Computed values

Calculations on B2O6PtSr [R-3, no. 148] with r2SCAN yield a formation enthalpy of -2.22 eV/atom.
With HSE06, we obtain for a (100) film of Na3H2I (about 9 Å thick (on the ordered crystal's own axes), with Rb for the outermost Na) an electron affinity (EA) of 0.60 eV.
Calculations on a (110)-oriented film of MoNb8 (t ≈ 14 Å, outermost Nb atoms replaced with Ta) with GAM yield a vacuum work function of 4.67 eV.
Calculations on a neutral magnesium vacancy in HfMgO6Y2 [R3, no. 146] (40-atom supercell, referenced to the pure elements) with MACE-MPA-0 (machine-learned potential) (remark: doubtful) yield a defect formation enthalpy ΔH_f of 7.78 eV.
With PBEsol, we obtain for the (100) surface of TiV2WN2 [Imm2] (5.9 Å film) a vacuum work function of 3.96 eV.
Calculations on CoFe6 [R-3, no. 148] with LDA yield a density of states within about 0.2 eV of the Fermi energy of 0.943 states/eV per atom, a near-E_F spin polarization of 23.59 % and a maximum site-projected spin moment of 2.253 μB.
Calculations on Ga substituting for Sn in Au5Ag5Sn2 [C2/m] (1 in 6) with SevenNet-l3i5 (machine-learned potential) yield a substitution energy of -0.12 eV.
Calculations on Ga4Mn7NiV4 [P-43m, no. 215] with r2SCAN (remark: doubtful) yield an atomic volume of 13.5 Å³ per atom.
Calculations on the (001) surface of Fe5C2 [C2/c] (4.9 Å film) with MACE-MPA-0 (machine-learned potential) yield a surface energy σ of 2.66 J m-2.
With PBEsol, we obtain for ordered CdPb2Sn3Te5Se0.5S0.5 [P1, no. 1] a ρ of 7.266 g/cm3, an average nearest-neighbor distance of 2.980 angstrom, a cell length a of 8.761 angstrom, a cell length b of 9.760 angstrom, a lattice parameter c of 9.892 angstrom and an average distance from Se to its 6 nearest neighbors of 3.009 angstrom.
Calculations on a neutral gallium vacancy in Al2GaLa5 [I4/mcm, no. 140] (simulation box of 32 atoms) with r2SCAN yield a density of states within about 0.4 eV of the Fermi energy of 0.950 states/eV per atom.
Calculations on epsilon-InSe [P-6m2, no. 187] with r²SCAN+D3(BJ) yield an electron band mass of 0.12 mₑ. When InSe (phase not stated) is measured, the electron mass is 0.143 m_e.
Calculations on the (010) face of CHf2N2Nb2 [Imm2, no. 44] (film thickness 8.9 Å) with r2SCAN yield a theoretical bandgap energy of 0.00 eV.
With PBEsol, we obtain for CaCo2P2 [I4/mmm] a net magnetization of 0.21 Bohr magnetons per atom.
Calculations on BaPd6Si4 [P-6m2, no. 187] with optB88-vdW yield a density of states within about 0.4 eV of the Fermi energy of 0.410 states/eV per atom.
Calculations on ordered BaMg0.5Zn1.5Si2 [P-4m2, no. 115] with r2SCAN yield a cell length a of 4.452 angstrom and a lattice parameter c of 10.78 angstrom.
Calculations on the (100) surface of TiPdAu2 [Pmmn] (9.4 Å film) with WC yield a density of states within about 0.2 eV of the Fermi energy of 0.765 states/eV per atom.
Calculations on boron replacing arsenic in orthorhombic AsCu3S4 (1-in-4 replacement) with HSE06 (remark: doubtful: it includes the strain energy of another functional's geometry) yield a substitution energy of 0.42 eV.
Calculations on the (010) face of AsIn3P2 [Cc, no. 9] (film thickness 12.6 Å) with PBEsol yield an electron affinity (EA) of 4.17 eV.
Calculations on the (110) face of RbSb2 [C2/m, no. 12] (film thickness 8.0 Å) with mBEEF (remark: doubtful: it includes the strain energy of another functional's geometry) yield a surface energy σ of 0.33 J m-2.
Calculations on Sc4MgCdS8 [F-43m] with PBEsol (remark: doubtful) yield a static ε_r of 16.0.
With r²SCAN+rVV10+SOC, we obtain for TaZn8 [I4/mmm, no. 139] a theoretical bandgap energy of 0.00 eV.
With r2SCAN, we obtain for inverse perovskite Ba3OPb [Pm-3m, no. 221] a B_0 of 39 GPa.
With optB88-vdW, we obtain for neutral nickel on the gold site in AuNi4Sc [F-43m, no. 216] (simulation box of 24 atoms) a density of states within about 0.4 eV of the Fermi energy of 1.219 states/eV per atom, a near-E_F spin polarization of -5.22 %, a M_tot per cell of 0.702 μB and a maximum site-projected spin moment of 0.222 μB.
Calculations on the (100) face of Au2Pd5V [I4/mmm, no. 139] (film thickness 9.8 Å) with SOGGA yield a density of states within about 0.2 eV of the Fermi energy of 0.854 states/eV per atom, a near-E_F spin polarization of 33.67 % and a maximum site-projected spin moment of 1.172 μB.
Calculations on the (010) face of Pb3S2Se [Immm, no. 71] (film thickness 12.0 Å) with r2SCAN yield a theoretical lowest direct bandgap of 1.607 eV.
Calculations on neutral chromium on the aluminum site in AlCrPt2 [P4/mmm, no. 123] (32-atom supercell, referenced to the pure elements) with r2SCAN (remark: doubtful: the run may have ended in a false, metastable or unconverged electronic or spin state) yield a defect formation enthalpy ΔH_f of 2.00 eV.
With PET-OMAD-S (machine-learned potential), we obtain for a neutral aluminum vacancy (10-fold site) in Ag2Al8Cu3 [Cmmm, no. 65] (26-atom supercell, referenced to the pure elements) a defect formation enthalpy ΔH_f of 1.33 eV.
With PBEsol, we obtain for a neutral Sn-on-Te antisite (7-fold site) in Cs2BaSn2Te4 [C2/m] (27-atom cell) a M_tot per cell of 2 μB and a maximum site-projected spin moment of 0.579 μB.
With PBEsol, we obtain for a neutral P vacancy (site 6 of 6) in In3GaAl2P6 [Pm] (24-atom cell, from the pure elements) (remark: doubtful) a defect formation enthalpy ΔH_f of 3.40 eV.
With HSE06, we obtain for the (0001) face of hexagonal BiK3 [P63/mmc, no. 194] (film thickness 21.7 Å) a theoretical bandgap energy of 0.57 eV.
Calculations on neutral aluminum on the calcium site in AlAuCa [Pnma, no. 62] (simulation box of 24 atoms) with r²SCAN+SOC yield a density of states within about 0.4 eV of the Fermi energy of 0.406 states/eV per atom.